DFT results

- non-crystalline InGaZnO₄, H atom (neighbours Zn at 1.65 Å (which has 3 O), In at 2.16 Å (5 O), In at 2.43 Å (5 O); nearest O at 2.62 and 2.67 Å) at an O vacancy holding two H (charge +2; as one H on metal and a hydroxyl; the missing O was bonded to 3 In and 1 Zn; nearest metals Zn at 1.7 Å, In at 2.2 Å, In at 2.3 Å, In at 2.5 Å and Zn at 3.0 Å): LAK on r²SCAN geometries (remark: such values missed their lab check, which had only other elements; a learned potential made the glass) ²H QCC (C_Q) 0.050 MHz, EFG asymmetry parameter η 0.26